Calculated properties

Hf3Ni4Bi2Sb2 (I-42m) by r2SCAN meta-GGA → heat of formation -0.50 eV atom⁻¹
Y5Mg4Hf (P4/mmm) by r2SCAN meta-GGA → volume 27.6 Å³ per atom